Sn$_2$P$_2$IBr (Cm) by PBE+D3(BJ) (remark: doubtful: it includes the strain energy of another functional's geometry) -> formation energy -0.18 eV atom⁻¹
NaLiCl$_2$ (R$\bar{3}$m) by PBE (remark: doubtful: it includes the strain energy of another functional's geometry) -> formation energy -1.83 eV atom⁻¹
Nb$_3$Co$_8$ (C2/m) by LDA (remark: doubtful: it includes the strain energy of another functional's geometry) -> formation energy -0.12 eV atom⁻¹
InGaSb$_2$ (Pmn2$_1$) by PET-OMat-S (machine-learned potential) -> formation energy -0.12 eV atom⁻¹
AgBiS (Pnma) by PBE -> formation energy -0.07 eV atom⁻¹
TiVSi4 (Amm2) by PW91 (remark: doubtful: it includes the strain energy of another functional's geometry) -> formation energy -0.38 eV atom⁻¹
RuRhO$_4$ (P2$_1$/c) by PBE -> formation energy -0.93 eV atom⁻¹
SiCO$_4$ (C222$_1$) by r2SCAN (remark: doubtful: it includes the strain energy of another functional's geometry) -> formation energy -1.97 eV atom⁻¹
Heusler FeCo$_2$In (Fm$\bar{3}$m) by RPBE (remark: doubtful: it includes the strain energy of another functional's geometry) -> formation energy 0.11 eV atom⁻¹
matlockite-type BaFI (P4/nmm) by RPBE (remark: doubtful: it includes the strain energy of another functional's geometry) -> formation energy -2.76 eV atom⁻¹
cubic stannous telluride by SevenNet-l3i5 (machine-learned potential) -> formation energy -0.29 eV atom⁻¹; vs observed: formation enthalpy -59.4 kJ/mol
ZrSnS$_2$Se$_2$ (P2/m) by PBE+rVV10L (remark: doubtful: it includes the strain energy of another functional's geometry) -> formation energy -0.89 eV atom⁻¹